Simulation summary

1. RhNiSr₂O₆ (space group Fm-3m, cubic): r²SCAN+U Ni 3d orbital occupancy per atom 8.1, VBM-referenced center of mass of the occupied Ni 3d partial DOS -3.06 eV, Rh 4d orbital occupancy per atom 6.4, VBM-referenced center of mass of the occupied Rh 4d partial DOS -5.06 eV, O 2p orbital occupancy per atom 5.1, VBM-referenced center of mass of the occupied O 2p partial DOS -2.47 eV
2. phase Pi Al₃Si₂O₁₀H₃: r2SCAN O 2p orbital occupancy per atom 5.2, VBM-referenced center of mass of the occupied O 2p partial DOS -2.82 eV
3. SrRhB (space group P4/nmm): r²SCAN+rVV10 Rh 4d orbital occupancy per atom 8.2, occupied Rh 4d band centre relative to E_F -3.63 eV, B 2p orbital occupancy per atom 2.6, occupied B 2p band centre relative to E_F -3.52 eV
4. strontium zincate (SrZnO₂) (space group P3₁21, trigonal): r2SCAN Zn 3d orbital occupancy per atom 9.9, VBM-referenced center of mass of the occupied Zn 3d partial DOS -4.58 eV, O 2p orbital occupancy per atom 5.4, VBM-referenced center of mass of the occupied O 2p partial DOS -1.82 eV
5. olivine nickel(III) phosphate: r²SCAN+U Ni 3d orbital occupancy per atom 8.0, occupied Ni 3d band centre relative to E_F -3.26 eV, P 3p orbital occupancy per atom 1.0, occupied P 3p band centre relative to E_F -5.34 eV, O 2p orbital occupancy per atom 5.0, occupied O 2p band centre relative to E_F -3.28 eV
6. Cu₆La₂P₅ (space group I4/mmm, tetragonal): r2SCAN La 5d orbital occupancy per atom 2.1, La 4f orbital occupancy per atom 0.2, occupied La 4f band centre relative to E_F -1.80 eV, Cu 3d orbital occupancy per atom 9.7, occupied Cu 3d band centre relative to E_F -3.49 eV, P 3p orbital occupancy per atom 4.0
7. Ni₉Ta₂Ge (space group P4/mmm, tetragonal): r2SCAN Ta 5d orbital occupancy per atom 4.1, occupied Ta 5d band centre relative to E_F -4.16 eV, Ni 3d orbital occupancy per atom 8.8, occupied Ni 3d band centre relative to E_F -2.73 eV, Ge 4s orbital occupancy per atom 1.5, occupied Ge 4s band centre relative to E_F -10.10 eV
8. GaCs₂Br₅ (space group I4mm, tetragonal): r²SCAN+rVV10 Cs 5p orbital occupancy per atom 6.0, VBM-referenced center of mass of the occupied Cs 5p partial DOS -6.72 eV, Ga 4s orbital occupancy per atom 1.0, VBM-referenced center of mass of the occupied Ga 4s partial DOS -6.61 eV, Ga 4p orbital occupancy per atom 1.6, Br 4p orbital occupancy per atom 5.5
9. CsIn2NpI6 (space group R3): r²SCAN+U Np 5f orbital occupancy per atom 4.2, VBM-referenced center of mass of the occupied Np 5f partial DOS -1.09 eV, I 5p orbital occupancy per atom 5.3, VBM-referenced center of mass of the occupied I 5p partial DOS -2.22 eV
10. AuY₃O (space group Cmcm, orthorhombic): r2SCAN Y 4d orbital occupancy per atom 2.0, occupied Y 4d band centre relative to E_F -1.99 eV, Au 5d orbital occupancy per atom 9.5, occupied Au 5d band centre relative to E_F -5.08 eV, O 2p orbital occupancy per atom 4.9, occupied O 2p band centre relative to E_F -5.61 eV
11. Al₁₆Fe₃La₄ (space group P4/mmm, tetragonal): r2SCAN La 5d orbital occupancy per atom 2.8, occupied La 5d band centre relative to E_F -2.37 eV, La 4f orbital occupancy per atom 0.1, occupied La 4f band centre relative to E_F -1.51 eV, Fe 3d orbital occupancy per atom 6.9, occupied Fe 3d band centre relative to E_F -2.23 eV
12. CuCrMg₁₄ (space group Amm2, orthorhombic): r2SCAN Cr 3d orbital occupancy per atom 5.2, occupied Cr 3d band centre relative to E_F -1.94 eV, Cu 3d orbital occupancy per atom 9.8, occupied Cu 3d band centre relative to E_F -2.86 eV
13. FeCo2Pd6 (space group C2/m): r2SCAN Fe 3d orbital occupancy per atom 6.4, occupied Fe 3d band centre relative to E_F -3.79 eV, Co 3d orbital occupancy per atom 7.6, occupied Co 3d band centre relative to E_F -2.92 eV, Pd 4d orbital occupancy per atom 9.3, occupied Pd 4d band centre relative to E_F -2.90 eV
14. Pd₉Si₂Sb (space group P4/mmm, tetragonal): r2SCAN Sb 5p orbital occupancy per atom 3.0, occupied Sb 5p band centre relative to E_F -5.26 eV
15. LiVF3 (space group R3c): r²SCAN+U V 3d orbital occupancy per atom 3.4, VBM-referenced center of mass of the occupied V 3d partial DOS -1.01 eV, F 2p orbital occupancy per atom 5.7, VBM-referenced center of mass of the occupied F 2p partial DOS -6.64 eV
16. VMo8 (space group I4/mmm): r2SCAN V 3d orbital occupancy per atom 3.8, occupied V 3d band centre relative to E_F -1.94 eV, Mo 4d orbital occupancy per atom 5.2, occupied Mo 4d band centre relative to E_F -2.85 eV